Simulation summary

Formula, Symmetry, Case, Functional, Result
Sb2SSe2, R3m, -, r²SCAN+D3(BJ), mean electron effective mass 0.22 m_e
rhombohedral RhPtCu2, "R3m, rhombohedral", "(11-20)-oriented surface, 8.0 Å thin film", r2SCAN, mean distance to the nearest neighbour 2.534 Å; distance between the film's outermost nuclei 6.673 Å; shortest distance between two atoms 2.489 Å
YV2Pd9, P4/mmm, "Ag substituting for Pd (site 2 of 4), 1 in 18", PBEsol, density of states within about 0.4 eV of the Fermi level 0.743 states/eV per atom; spin polarisation near the Fermi level 72.64 %; net spin moment of the cell 4.464 μB; largest spin moment on one atom 1.204 μB
orthorhombic Ta2InSe2S2, "Imm2, orthorhombic", "(100)-oriented surface, 5.1 Å thin film", TM, density of states within about 0.2 eV of the Fermi level 0.395 states/eV per atom